transition-state theory on ωB97M-V//r2SCAN+rVV10 predicts that the reaction Ru(chd)(CO)3 → Ru(chd)(CO)2* + CO (Ru(chd)(CO)3 = tricarbonyl(1,3-cyclohexadiene)ruthenium) on amorphous SiO2 with a methylated surface, used as a model of SiOCH, having 2.8 Si-CH3 and 1.4 OH per square nanometer (10 Pa gas pressure, 1.45 nm² cell) (remark: r2SCAN+rVV10 missed its lab check on sticking probabilities; one patch of a glass that a learned potential made; the slab may have a lower form; with estimated vibrations) has a Arrhenius activation energy of the reaction from the adsorbed state (250 °C) of 1.56 eV, a log10 of the rate constant of the reaction from the adsorbed state in s⁻¹ (250 °C) of -2.1, a log10 of the reverse rate constant in s⁻¹ (250 °C) of 7.5 and a log10 of the reaction probability per collision (250 °C) of -14.8.